GeBi2S4 in R-3m, at p = 1.5 GPa / r2SCAN+rVV10 (remark: without LO-TO splitting) / highest-frequency Γ mode without LO–TO splitting 284 cm^-1